Simulation summary

Compound	Space group	Case	Method	Remark	Solute-vacancy binding energy (positive if they attract) [eV]
Ti₂AlN	P6₃/mmc, no. 194	vacancy-assisted Co migration, substitutional on the Al site, paired with V_Al	RPBE on r2SCAN geometries	not checked against measurements	-0.04
TaN (tantalum mononitride)	P-6m2, no. 187	vacancy-assisted Mo migration, substitutional on the Ta site, paired with V_Ta	optB86b-vdW on r2SCAN geometries	not checked against measurements	0.20
TiC	Fm-3m	Au migration by the vacancy mechanism, on C's site, paired with a vacancy of C	PBEsol on r2SCAN geometries	not checked against measurements	0.11
IrO2	P42/mnm	Cu migration by the vacancy mechanism, on Ir's site, paired with a vacancy of Ir	PBEsol on r2SCAN geometries	not checked against measurements; a structure wasn't relaxed in its final electronic state	0.06
TiN (titanium mononitride)	Fm-3m, no. 225	vacancy-assisted Au migration, substitutional on the N site, paired with V_N	PBEsol on r2SCAN geometries	not checked against measurements	0.05
Ti₂AlC	P6₃/mmc, no. 194	vacancy-assisted Ag migration, substitutional on the Al site, paired with V_Al	optB86b-vdW on r2SCAN geometries	not checked against measurements	0.13
TaSi₂ (tantalum disilicide)	P6₂22, no. 180	vacancy-assisted Mo migration, substitutional on the Ta site, paired with V_Ta	optB86b-vdW on r2SCAN geometries	not checked against measurements	0.17
Al₃Sc (scandium trialuminide)	Pm-3m, no. 221	vacancy-assisted Co migration, substitutional on the Al site, paired with V_Al	PBEsol on r2SCAN geometries	not checked against measurements	-0.10
MoP (molybdenum monophosphide)	P-6m2, no. 187	vacancy-assisted Co migration, substitutional on the Mo site, paired with V_Mo	RPBE on r2SCAN geometries	not checked against measurements	0.11
ZrC (zirconium monocarbide)	Fm-3m, no. 225	vacancy-assisted Ru migration, substitutional on the Zr site, paired with V_Zr	PBEsol on r2SCAN geometries	not checked against measurements; a lower resting form isn't counted	1.29
RuAl	Pm-3m	Cu migration by the vacancy mechanism, on Al's site, paired with a vacancy of Al	optB86b-vdW on r2SCAN geometries	not checked against measurements; a structure wasn't relaxed in its final electronic state; the vacancy wasn't relaxed in its final electronic state	0.19
NiAl	Pm-3m	Cu migration by the vacancy mechanism, on Ni's site, paired with a vacancy of Ni	r²SCAN	not checked against measurements	0.02